Simulation summary

| Crystal | Symmetry | Case | Method | Remark | Result |
|---|---|---|---|---|---|
| Ga3Al5P4Sb4 | R3m | neutral Ga vacancy (site 2 of 3), 48-atom cell, from the pure elements | LDA | doubtful: it includes the strain energy of another functional's geometry | energy of formation 2.37 eV |
| K2PtC2 (potassium platinum carbide) | P-3m1, No. 164 | V(Pt) (q = 0), cell size N_atoms = 30 | r²SCAN | - | mean radial displacement of the defect's first coordination shell (positive outward) -0.001 angstrom; displacement d_max of the most displaced host atom 0.100 angstrom |
| Zr2Ti2Te7Se | - | 2D sheet | PBE | doubtful | workfunction 4.89 eV |
| SnSiTe | - | 2D sheet | PBEsol | - | density of states N(E) averaged over approximately E_F ± 0.4 eV 0.434 states/eV per atom |